Calculations on ordered YPt2In0.5Ga0.5(10-10) (P-3m1, #164) (11.5 Å film) with HSE06 hybrid DFT yield a density of states within about 0.2 eV of the Fermi level of 0.410 states/eV per atom. With HSE06 hybrid DFT, we obtain for GaFeV(110) (I4mm, #107) (18.1 Å film) a density of states within about 0.2 eV of the Fermi level of 0.470 states/eV per atom. With r2SCAN+SOC, we obtain for Al2AuZr2 (P4/mbm, #127) a density of states within about 0.2 eV of the Fermi level of 0.318 states/eV per atom. Calculations on the (010) surface of RhBi2 (P21/c) (10.2 Å film) with WC yield a density of states within about 0.2 eV of the Fermi level of 0.504 states/eV per atom. Calculations on Zr2Hf(001) (Cmcm, #63) (12.7 Å film) with r2SCAN meta-GGA yield a density of states within about 0.2 eV of the Fermi level of 1.155 states/eV per atom. Calculations on CrNb(110) (Pm-3m, #221) (6.5 Å film) with DFT (PBEsol) yield a density of states within about 0.2 eV of the Fermi level of 1.282 states/eV per atom, a spin polarisation near the Fermi level of -2.50 % and a largest spin moment on one atom of 1.417 μB. With HSE06 hybrid DFT, we obtain for AlCuV(001) (P4/nmm, #129) (8.4 Å film) a density of states within about 0.2 eV of the Fermi level of 0.381 states/eV per atom. With r2SCAN+rVV10, we obtain for Pt2Co(001) (I41/amd, #141) (11.4 Å film) a density of states within about 0.2 eV of the Fermi level of 0.929 states/eV per atom, a spin polarisation near the Fermi level of -42.61 % and a largest spin moment on one atom of 2.319 μB.